Compound & Symmetry & Theory & Theoretical electronic band gap [eV] \\
\hline
monoclinic I10Nb4O5 & P2 & HSE06+D3 & 1.42 \\
monoclinic BiCl6K2Tl & P2_1/c & HSE06 & 3.67 \\